Computed values

compound & symmetry & method & result \\
\hline
Sc$_{2}$FeIn$_{4}$Sn$_{2}$ & I4/mmm & PBEsol & mass per unit volume 7.146 g/cc; mean nearest-neighbour distance 2.743 Å; a 4.370 Å; c lattice constant 20.50 Å; ⟨d$_{NN}$⟩ (In site, 3-fold coordination) 2.713 Å \\
Hf$_{2}$ZrGeO$_{8}$ & Cmmm & r2SCAN & mass per unit volume 7.655 g/cc; mean nearest-neighbour distance 1.984 Å; a 6.680 Å; lattice constant b 6.686 Å; c lattice constant 6.303 Å; ⟨d$_{NN}$⟩ (Zr site, 6-fold coordination) 2.104 Å \\